Task: estimate the DFT-r2SCAN result for AuCoSnF7 (Cmcm).
Answer: magnetization M 0.00 μB/atom

Task: estimate the DFT-PBEsol result for HfMoZrWO8 (P2).
Answer: magnetization M 0.28 μB/atom

Q: What does WC give for Mn3InC (Pm-3m)?
A: The magnetization M is 0.84 μB/atom.

Task: estimate the DFT-PBE result for YMoSe3 (P3m1).
Answer: magnetization M 0.25 μB/atom

Q: What does WC give for antiperovskite Co3InN (on the lattice of Co3CdN)?
A: The magnetization M is 0.52 μB/atom.

Task: estimate the LAK result for Hf3NbFe8 (P3m1) (+0.8% uniaxial strain along [0001]).
Answer: magnetization M 1.30 μB/atom

Task: estimate the revPBE result for VRu5Co4 (P4/mmm).
Answer: magnetization M 0.73 μB/atom

Q: What does DFT-PBE give for Fe4Co (Fmmm) (-1% uniaxial strain along [010])?
A: The magnetization M is 2.28 μB/atom.

Task: estimate the DFT-r2SCAN result for Li2Fe3AsO8 (R-3m).
Answer: magnetization M 0.36 μB/atom

Q: What does DFT-r2SCAN give for MnFeAu2 (Pmmm)?
A: The magnetization M is 0.00 μB/atom.

Task: estimate the DFT-PBE result for Fe2PBr (R-3m).
Answer: magnetization M 0.54 μB/atom

Task: estimate the DFT-r2SCAN result for Ti3Cr2N5 (C2/m) (+1.6% biaxial strain in the (010) plane).
Answer: magnetization M 0.43 μB/atom

Task: estimate the DFT (LDA) result for Nb2MnSi6 (C222).
Answer: magnetization M 0.08 μB/atom

Q: What does DFT-r2SCAN give for Bi2Cr4O11 (C2/m)?
A: The magnetization M is 0.47 μB/atom.

Q: What does DFT (LDA) give for NaNiO2 (Cmcm) (spins alternating (110) planes)?
A: The magnetization M is 0.00 μB/atom.

Task: estimate the PBE+U result for Eu2Ni2Sn (P4/mbm).
Answer: magnetization M 2.83 μB/atom